Simulation summary

Calculations on AlCrFeMn in R3m with r²SCAN yield an absorption of a small sphere in water (400 to 700 nm) of 12 μm²/μm³ and an absorption of a small sphere in water (700 to 1350 nm) of 4.1 μm²/μm³.
With r2SCAN+rVV10, we obtain for Cl<sub>6</sub>PdRbSc in P312 an energy above hull of 62 meV/atom, a cohesive energy of 3.77 eV/atom and a density of 2.84 g/cm³.
Calculations on AgZnZr<sub>2</sub> in P4/mmm with r²SCAN yield a width of hyperbolic range of 0.00 eV and a mean interband ε2 from 800 to 2500 nm of 33.
Calculations on As<sub>2</sub>SeSr<sub>4</sub> in Fd-3m with r2SCAN+rVV10 yield an electron density of states mass of 0.35 m_e, an effective density of conduction states at 300 K of 5.2e+18 per cm³, a distance to the next conduction band of 1.07 eV, a hole mass of 4.0 m_e, a hole density of states mass of 15 m_e and an effective density of valence states at 300 K of 1.4e+21 per cm³.